Calculated properties

Compound & Space group & Case & Theory & Remark & Result \\
\hline
CGe2Si & P3m1, #156 & neutral antisite Ge on the C sublattice, calculated in a cell of 36 atoms & PBE & - & density of states N(E) averaged over approximately E_F ± 0.4 eV 0.144 states/eV per atom \\
GeO8Si2Sn & Pm, #6 & - & PBE+D3(BJ) & doubtful: it includes the strain energy of another functional's geometry & mixing energy relative to SnSiO4 and GeSiO4 in the Pmn21 structure 17.52 meV atom⁻¹ \\
zincblende BiGa & - & (110) face, film 6.7 angstroms in thickness & PBEsol & - & density of states N(E) averaged over approximately E_F ± 0.2 eV 0.172 states/eV per atom \\
Al4AsSb3 & Cm, #8 & - & PBEsol & doubtful & static dielectric constant κ 13.2 \\